Within PBEsol on HSE06 geometries, Sc on Al's site next to a vacancy of N in wurtzite AlN (P63mc) (charge -1, spin 1, about Cs symmetry, nucleus: Al with 3 N at 1.91 to 1.93 Å, 2.82 Å from the atom with the most spin) is found to have an e²qQ/h of ²⁷Al of 3.82 MHz and a net spin within the atom's Voronoi cell of 0.235 electrons.

The C_O–C_O complex in corundum (alumina) (charge 0, spin 1, about C1 symmetry, nucleus: Al with 3 O at 1.77 to 1.83 Å and 2 C at 1.94 to 1.98 Å, 1.94 Å from the atom with the most spin) was studied in DFT-HSE06, where its e²qQ/h of ²⁷Al equals -10.5 MHz, its quadrupolar asymmetry parameter ηQ equals 0.83, its net spin within the atom's Voronoi cell equals 0.098 electrons, its net s-electron spin within the atom's projector augmented-wave sphere equals 0.001 electrons, its p-orbital spin population in the atom's PAW sphere equals 0.030 electrons and its Nd↑ − Nd↓ in the atom's PAW sphere equals 0.029 electrons.